Formula, Space group, Method, Result
ScFeH4, #63, DFT-r2SCAN, maximum local magnetic moment 0.82 μ_B; net magnetization 0.27 T; absolute spin polarisation at the Fermi level 100 %; min(E_non-FM) − E_FM 6 meV per magnetic atom
AgLaSe2, #14, DFT-HSE06, theoretical E_gap 1.81 eV
V2RhIr, #47, DFT-r2SCAN, theoretical E_gap 0.00 eV
K3LaBi2, #122, r2SCAN+rVV10, V/N 44.4 Å³/atom